Computed values

ferroelectric orthorhombic (Pca2_1) Hf$_{0.5}$Zr$_{0.5}$O$_2$(001) sandwiched between RhAl(110) electrodes under short-circuit conditions, 8 cation planes thick, ordered alloy, CsCl-type RhAl strained to fit the film, abrupt single-domain model, polarization counted from cubic fluorite, at the interface that the polarization points away from by r2SCAN+rVV10 (remark: not checked against measurements) -> areal density of contacts from the film's Zr to the electrode's Rh 5.0 per nm², shortest length of contacts from the film's Zr to the electrode's Rh 2.67 Å, mean length of contacts from the film's Zr to the electrode's Rh 3.23 Å, areal density of contacts from the film's Hf to the electrode's Rh 3.8 per nm², shortest length of contacts from the film's Hf to the electrode's Rh 2.71 Å, mean length of contacts from the film's Hf to the electrode's Rh 3.08 Å